Calculations on NiAs-type BiPt (space group P63/mmc) with PBEsol+SOC yield a superconducting temperature at other mu star (0.10) of 1.2 K and a superconducting temperature at other mu star (0.16) of 0.41 K.